wurtzite indium mononitride in No. 186, Mg(In), charge -1
functional: r²SCAN
distance of the magnesium atom from its nominal lattice position: 0.01 Å

the aqueous cleavage of the Si-O bond of Si(OH)3-OSi(OH)3 (a cluster model of SiO2) by water, 3 further explicit waters, in pure water, associative path
functional: ωB97M-V/C-PCM//B3LYP-D4
remark: this method missed its lab check
Gibbs free energy barrier at 25 °C (largest rise from the reactants or any preceding minimum): 86.3 kJ/mol
log10(k_Eyring/s⁻¹) per bond at 25 °C in pure water: -2.3

CCHCHCHC(ads) on Mo₃Si(110) with Si termination
functional: rev-vdW-DF2
shortest C–Si bond length between adsorbate and surface: 1.87 Å
shortest C–Mo bond length between adsorbate and surface: 2.12 Å
length of the longest C-C bond within the adsorbed species: 1.41 Å
longest intra-adsorbate C-H bond length: 1.10 Å

a-Al₂O₃ with OH coverage of 7.2 nm⁻², surface Al atom (bonded to 5 O, and to N of the adsorbate; 1.8 Å below the adsorbate-free surface's top heavy atom) beside intact adsorbed SiH2(NMe2)2, coverage 0.90 per nm²
functional: r2SCAN+rVV10
remark: one small patch, and a learned potential made the glass; the surface is metastable, as it has a lower form
shortest Al–O bond length: 1.83 Å
longest Al–O bond length: 2.22 Å
d(Al–N_ads): 2.08 Å

Si₄O₅N₂ (amorphous), one HF molecule, at one cell's lowest site, centred 2.57 Å from the nearest atom of the undisturbed glass, closest contact H to O 1.63 Å
functional: r2SCAN on r2SCAN+rVV10 geometries
remark: not checked against measurements; a learned potential made the glass; for the intact gas, which may also react with the glass
gas insertion energy E_ins (w.r.t. the free gas, negative for binding): -0.42 eV

PhSH adsorbed on α-cristobalite SiO2(101) with 2.4 OSiMe3 and 2.4 OH per nm², coverage 0.61 per nm², intact
functional: r2SCAN+rVV10
remark: distant slab atoms move, so it may depend on the cell's size; one of several forms of this termination
net charge of the adsorbed species by Bader partitioning: 0.04 e
E_vac(after adsorption) − E_vac(before adsorption): -0.21 eV

B4 zinc monoxide, Hᵢ-S(O), charge +1, Cs symmetry, atom: the defect's H, with 1 O as neighbours
functional: r²SCAN
remark: further local modes may be missing
Einstein frequency along the stiffest axis (all other atoms fixed): 3376 cm⁻¹
middle principal Einstein frequency of the atom with the rest of the lattice held fixed: 850 cm⁻¹
Einstein wavenumber along the softest principal axis (all other atoms fixed): 703 cm⁻¹

H2 adsorbed on bare Cu(111), coverage 1.14 per nm², intact
functional: vdW-DF2
remark: the same calculation in r2SCAN+rVV10 missed its lab check; at best metastable, as a reacted form is lower in r2SCAN+rVV10
binding energy to the surface (negative if bound): -0.05 eV